Q: What does r2SCAN give for a Sc2Rh3Ga(10-10) slab [P-3m1] (11.4 Å slab)?
A: The surface energy σ is 2.02 J m⁻².

Task: estimate the LDA+U result for a thin film exposing the (001) face of ErTiGe (thickness ~8 Å, Gd replacing the outermost Er atoms).
Answer: total magnetic moment per atom 2.34 Bohr magnetons per atom

Task: estimate the MS0 result for a thin film exposing the (101) face of LaRu2Sb2 (around 8 Å in thickness, indices relative to the ordered structure's axes, outermost Sb exchanged for Bi).
Answer: density of electronic states g(E) within roughly 0.2 eV on either side of the Fermi level 0.657 states/eV per atom

Q: What does r2SCAN give for a neutral Ni-on-Pd antisite (next to 2 Cu, 2 Ni and 8 Pd) in Pd6NiCu [P4/mmm] (32-atom cell) (remark: doubtful: the cells may be in different spin or electronic states, so their differences needn't come from the stated change)?
A: The density of electronic states g(E) within roughly 0.4 eV on either side of the Fermi level is 0.942 states/eV per atom, the spin polarisation in the vicinity of the Fermi level is -35.55 %, the M_tot per cell is 11.28 Bohr magnetons and the max. atomic spin moment m_s is 1.183 Bohr magnetons.

Q: What does HSE06 give for CdHgS2 [I-42d]?
A: The calculated largest gap near E_F is 1.236 eV and the calculated energy gap between occupied and unoccupied states is 1.236 eV.

Task: estimate the PBEsol result for FrYO2 [P63/mmc].
Answer: calculated E_g (direct) 2.909 eV

Q: What does PBEsol give for Si substituting for Sb (site 3 of 3) in Ga4AlAs2Sb3 [Cm] (1 in 9)?
A: The calculated largest gap near E_F is 0.355 eV and the calculated energy gap between occupied and unoccupied states is 0.000 eV.

Task: estimate the WC result for titanium at the tin position in fluorite-type PtSn2 (substitution level 1/16).
Answer: density of electronic states g(E) within roughly 0.4 eV on either side of the Fermi level 0.393 states/eV per atom

Q: What does r2SCAN give for a ScCoCuIn(110) slab [F-43m] (6.6 Å slab)?
A: The density of electronic states g(E) within roughly 0.2 eV on either side of the Fermi level is 0.425 states/eV per atom, the spin polarisation in the vicinity of the Fermi level is -5.82 % and the max. atomic spin moment m_s is 1.491 Bohr magnetons.

Q: What does HSE06 give for a Rb2HgGeSe4(100) slab [I-4] (15.5 Å slab)?
A: The calculated E_g (direct) is 2.195 eV.

Q: What does MS-PBEl give for a SrLaSi4(100) slab [I-4m2] (8.7 Å slab)?
A: The density of electronic states g(E) within roughly 0.2 eV on either side of the Fermi level is 0.436 states/eV per atom.

Task: estimate the rev-vdW-DF2 result for Y3PdAuAgIn3 [P3].
Answer: density of electronic states g(E) within roughly 0.4 eV on either side of the Fermi level 0.466 states/eV per atom